First-principles data

compound  symmetry  case  theory  remark  density-of-states mass of the electrons in HSE06 [mₑ]
Fe11Ti(PO4)8  P-1  carriers: electrons  HSE06 with spin-orbit coupling where it matters, at 300 K  without spin-orbit coupling  5.39
orthorhombic barium metaniobate (BaNb2O6)  #51  -  HSE06 with spin-orbit coupling where it matters, at 300 K  -  1.85
orthorhombic strontium zinc oxide (SrZnO2)  #62  -  HSE06 with spin-orbit coupling where it matters, at 300 K  -  0.35
Ga4Al2O9  P-3c1  -  HSE06 with spin-orbit coupling where it matters, at 300 K  -  0.31
tetragonal GaSnTaO6  #102  -  HSE06 with spin-orbit coupling where it matters, at 300 K  -  0.72
hexagonal strontium dialuminate (SrAl4O7)  #176  -  HSE06 with spin-orbit coupling where it matters, at 300 K  -  0.46
SrBe3O4  P-62c  -  HSE06 with spin-orbit coupling where it matters, at 300 K  -  0.49
melilite-type Ba2MgGe2O7  -  carriers: electrons  HSE06 with spin-orbit coupling where it matters, at 300 K  -  0.42
Mg4Zn3O7  Cmmm  carriers: electrons  HSE06 with spin-orbit coupling where it matters, at 300 K  -  0.29
monoclinic SbO(PO4)  #15  -  HSE06 with spin-orbit coupling where it matters, at 300 K  -  0.61
monoclinic ScAl7N8  #8  -  HSE06 with spin-orbit coupling where it matters, at 300 K  -  0.31
CaScAl3O7  P21  -  HSE06 with spin-orbit coupling where it matters, at 300 K  -  0.50